Calculated properties

With r²SCAN with HSE06 band edges, we obtain for ruthenium at the gallium position in hexagonal gallium nitride (remark: further charges may be stable) a no-phonon line energy for hole trapping by the defect in charge state 0 of 2.34 eV, a Franck-Condon shift d$_{FC}$ for capture of a hole by a center of charge 0 of 0.55 eV, a mean phonon energy of the q → q + 1 hole-capture transition with q = 0 of 71 meV, a lower-bound Huang-Rhys factor for capture of a hole by the defect with charge 0 of 7.7, a classical NMP hole-capture barrier (initial charge state 0) of 1.47 eV and a luminescence band maximum for radiative capture of a hole by the defect with charge 0 of 1.79 eV. Calculations on fluorine at the oxygen position in HZO in P$\bar{4}$m2 (site 2g at 0 0.5 0.2, in the growth that favours it most) with r²SCAN with HSE06 band edges (remark: further charges may be stable) yield a formation energy (charge +1, Fermi level at VBM) of -4.59 eV. With r²SCAN, we obtain for carbon at the arsenic position next to the arsenic vacancy in zinc-blende gallium arsenide (remark: v_As can rearrange into a lower defect) a binding energy of the complex (C$_\text{As}^{-}$ + V$_\text{As}^{3+}$ -> (C$_\text{As}$-V$_\text{As}$)$^{2+}$, > 0 is attractive) of 0.91 eV, a binding energy of the complex (C$_\text{As}^{-}$ + V$_\text{As}^{+}$ -> (C$_\text{As}$-V$_\text{As}$)$^{0}$, > 0 is attractive) of 0.50 eV and a binding energy of the complex (C$_\text{As}^{-}$ + V$_\text{As}^{-}$ -> (C$_\text{As}$-V$_\text{As}$)$^{2-}$, > 0 is attractive) of -0.16 eV. Calculations on MgHfCl$_6$ in P$\bar{3}$1c with r²SCAN+rVV10 yield an E$_{vac}$ − E$_{CBM}$ (monolayer) of 3.79 eV, a layer thickness d (between outermost atomic centres) of 2.82 angstrom, a layer strain upon isolation from the bulk of 0.2 %, a centre-to-centre layer separation in the crystal of 5.85 angstrom and a shortest interlayer contact of 3.67 angstrom. Calculations on the (010) face of tungsten aluminum boride in Cmcm (outermost layer Al, subsurface W) with r²SCAN yield a mean of the two principal surface stresses (tension positive) of 4.8 N/m. With r²SCAN, we obtain for the (001) face of UCo$_2$P$_2$ in P4/nmm (outermost layer half a layer of P, subsurface Co) an outward shift δz of outer P atoms with respect to mid-slab of -0.26 angstrom. With r²SCAN, we obtain for the (010) face of Zn$_2$InTaN$_4$ in Pmn2$_1$ (outermost layer Zn$_2$N$_2$, subsurface InTaN) an outward shift δz of outer Zn atoms with respect to mid-slab of -0.31 angstrom and an outward shift δz of outer N atoms with respect to mid-slab of -0.06 angstrom. With r²SCAN+rVV10, we obtain for the (001) face of Ba$_3$BPS$_7$ in Pnma (outermost layer 2 S, subsurface P, from the bulk band edges) an E$_{vac}$ − E$_{CBM}$ of 3.28 eV. With r²SCAN with HSE06 band edges, we obtain for the gallium vacancy in MgGa$_4$O$_7$ in C2/c (site 8f at 0.12 0.44 0.71) a no. of unpaired electrons for defect charge +2 of 1, a no. of unpaired electrons for defect charge +1 of 0.00, a no. of unpaired electrons for defect charge 0 of 1, a no. of unpaired electrons for defect charge -1 of 0.00, a no. of unpaired electrons for defect charge -2 of 1 and a no. of unpaired electrons for defect charge -3 of 0.00. With r²SCAN, we obtain for the (105) face of Cu$_2$MgSiSe$_4$ in I$\bar{4}$2m (outermost layer Cu, subsurface Se and Mg, from the bulk band edges) an E$_{vac}$ − E$_{CBM}$ of 3.80 eV. Calculations on a configurationally random alloy of Ta$_2$V$_{0.25}$Cr$_{0.75}$O$_6$ in P4$_2$/mnm with r²SCAN+U yield an average sphere-integrated spin moment magnitude per Cr atom of 3.07 μB and an average sphere-integrated spin moment magnitude per V atom of 2.14 μB. Calculations on the Ba1 Ca1 O4(11̄0) surface in P1̄ (outermost layer O, subsurface BaCaO₂) with r²SCAN yield an E − E$_{VBM}$ of occupied surface states of 0.24 eV and a mean of the two principal surface stresses (tension positive) of 1.1 N/m. Calculations on a configurationally random alloy of Ca$_x$Sr$_{1-x}$SnO$_3$ (x = 0.875) in Pnma with r²SCAN yield a heat of mixing of 4.8 meV per atom, a ΔH$_{mix}$/[x(1 − x)] of 0.219 eV per shared site, a density of 5.66 g/cm^3 and a (V − V$_{Vegard}$)/V$_{Vegard}$ of 0.1 %. Calculations on CaTeO3 in Pca21 with HSE06 yield a computed monolayer energy gap of 5.25 eV. Calculations on the (001) face of C$_2$H$_8$Cl$_2$CuN$_4$ in C2/c (outermost layer NCl, subsurface Cu, from the bulk band edges) with HSE06 yield an ionisation energy of 7.23 eV. With r²SCAN, we obtain for the (10$\bar{1}$0) face of LaMgCu$_2$ in P6$_3$/mmc (outermost layer LaCu$_2$, subsurface LaCu$_2$) a vacuum work function of 3.15 eV. Calculations on the (112) surface of C4H14Br4N2Pb in P-1 (ending in 2 Br over H7Br, from the bulk band edges) with HSE06 yield an ionisation energy of 6.18 eV. Calculations on a configurationally random alloy of Zn$_x$Cd$_{1-x}$TiO$_3$ (x = 0.75) in R$\bar{3}$ with r²SCAN yield an E$_f$ of -2.62 eV per atom. Calculations on F on O's site in HfW2O8 in P213 (site 4a at 0.48 0.48 0.48) with HSE06 (remark: further charges may be stable) yield a donor level (+/0) above E$_v$ of 4.01 eV, a donor level (+/0) below E$_c$ of 1.43 eV, an acceptor level (0/-) above E$_v$ of 4.75 eV and an acceptor level (0/-) below E$_c$ of 0.69 eV. Calculations on the (100) face of Na$_3$NiH$_5$ in Cmcm (outermost layer NaH, subsurface NaNiH$_3$, from the bulk band edges) with HSE06 yield an E$_{vac}$ − E$_{CBM}$ of 0.76 eV. With HSE06, we obtain for the (01$\bar{1}$) face of NaMo$_6$Cl$_{13}$ in P$\bar{1}$ (outermost layer Na (out of NaCl), subsurface Cl (out of NaCl) and Cl, from the bulk band edges) an E$_{vac}$ − E$_{CBM}$ of 3.31 eV. With CCSD(T) embedded in RPA+, we obtain for interstitial nickel diffusion in polar orthorhombic hafnium oxide (charge state 0) (remark: this method missed its lab check) a barrier height for migration in the [0 0 1] direction of 1.02 eV. With HSE06, we obtain for molybdenum at the tungsten position next to nitrogen at the sulfur position in tungstenite (tungsten disulfide) in P6$_3$/mmc a binding energy of the complex (p-type limit, E$_F$ = E$_v$, > 0 is attractive) of -0.08 eV, a binding energy of the complex (E$_F$ = E$_v$ + E$_g$/2, > 0 is attractive) of -0.09 eV, a binding energy of the complex (n-type limit, E$_F$ = E$_c$, > 0 is attractive) of -0.09 eV and a binding energy of the complex (neutral defects, > 0 is attractive) of -0.08 eV. With r²SCAN, we obtain for the (103) face of Ag$_2$Zn in I4/mmm (outermost layer Ag$_2$Zn, subsurface Ag$_2$Zn) a mean of the two principal surface stresses (tension positive) of 1.7 N/m.